Computed values

ZrTa₂B₆ [#191] by r²SCAN -> imaginary part of the interband dielectric function at 3 eV 8.0, imaginary part of the interband dielectric function at 5 eV 9.9
BaSrCa₂Zn [#123] by r²SCAN -> imaginary part of the interband dielectric function at 3 eV 3.3, imaginary part of the interband dielectric function at 5 eV 2.8
Ba₃CaTe₂O₉ [#164] by r²SCAN -> imaginary part of the interband dielectric function at 0.5 eV 9.2, imaginary part of the interband dielectric function at 0.75 eV 6.9, imaginary part of the interband dielectric function at 1 eV 6.9, imaginary part of the interband dielectric function at 1.25 eV 6.6, imaginary part of the interband dielectric function at 1.5 eV 4.5, imaginary part of the interband dielectric function at 2 eV 1.3
Ca₈CuN₂ [#12] by r²SCAN -> imaginary part of the interband dielectric function at 0.5 eV 45, imaginary part of the interband dielectric function at 0.75 eV 27, imaginary part of the interband dielectric function at 1 eV 16, imaginary part of the interband dielectric function at 1.25 eV 10, imaginary part of the interband dielectric function at 1.5 eV 7.2, imaginary part of the interband dielectric function at 2 eV 5.0
Cr₂NiRu [#139] by r²SCAN -> imaginary part of the interband dielectric function at 3 eV 27, imaginary part of the interband dielectric function at 5 eV 8.5
NbRhSi [#62] by r²SCAN -> imaginary part of the interband dielectric function at 0.5 eV 46, imaginary part of the interband dielectric function at 0.75 eV 47, imaginary part of the interband dielectric function at 1 eV 32, imaginary part of the interband dielectric function at 1.25 eV 34, imaginary part of the interband dielectric function at 1.5 eV 37, imaginary part of the interband dielectric function at 2 eV 28
Y₆IrSe₃S₂ [#12] by r²SCAN -> imaginary part of the interband dielectric function at 3 eV 5.1, imaginary part of the interband dielectric function at 5 eV 6.4
Y5P4Te [Immm] by r²SCAN -> imaginary part of the interband dielectric function at 0.5 eV 16, imaginary part of the interband dielectric function at 0.75 eV 3.9, imaginary part of the interband dielectric function at 1 eV 1.6, imaginary part of the interband dielectric function at 1.25 eV 0.96, imaginary part of the interband dielectric function at 1.5 eV 1.1, imaginary part of the interband dielectric function at 2 eV 6.3
Zr₂GeSi [#11] by r²SCAN -> imaginary part of the interband dielectric function at 0.5 eV 57, imaginary part of the interband dielectric function at 0.75 eV 45, imaginary part of the interband dielectric function at 1 eV 36, imaginary part of the interband dielectric function at 1.25 eV 26, imaginary part of the interband dielectric function at 1.5 eV 22, imaginary part of the interband dielectric function at 2 eV 18
Cu3SnO4 [I-42m] by r2SCAN+U -> imaginary part of the interband dielectric function at 0.5 eV 14, imaginary part of the interband dielectric function at 0.75 eV 15, imaginary part of the interband dielectric function at 1 eV 9.6, imaginary part of the interband dielectric function at 1.25 eV 4.1, imaginary part of the interband dielectric function at 1.5 eV 3.5, imaginary part of the interband dielectric function at 2 eV 2.3
La2IrPd3In2 [P3m1] by r²SCAN -> imaginary part of the interband dielectric function at 3 eV 9.5, imaginary part of the interband dielectric function at 5 eV 7.3
Ca₂InSbN [#123] by r²SCAN -> imaginary part of the interband dielectric function at 3 eV 12, imaginary part of the interband dielectric function at 5 eV 8.6
ScZnIn₂ [#40] by r²SCAN -> imaginary part of the interband dielectric function at 3 eV 16, imaginary part of the interband dielectric function at 5 eV 7.0
Ca2Zn2In [Cmmm] by r²SCAN -> imaginary part of the interband dielectric function at 0.5 eV 65, imaginary part of the interband dielectric function at 0.75 eV 41, imaginary part of the interband dielectric function at 1 eV 28, imaginary part of the interband dielectric function at 1.25 eV 29, imaginary part of the interband dielectric function at 1.5 eV 13, imaginary part of the interband dielectric function at 2 eV 6.5
BaLa₂Ag₃ [#123] by r²SCAN -> imaginary part of the interband dielectric function at 3 eV 8.3, imaginary part of the interband dielectric function at 5 eV 5.7
TiNbP [#62] by r²SCAN -> imaginary part of the interband dielectric function at 0.5 eV 64, imaginary part of the interband dielectric function at 0.75 eV 43, imaginary part of the interband dielectric function at 1 eV 34, imaginary part of the interband dielectric function at 1.25 eV 29, imaginary part of the interband dielectric function at 1.5 eV 29, imaginary part of the interband dielectric function at 2 eV 26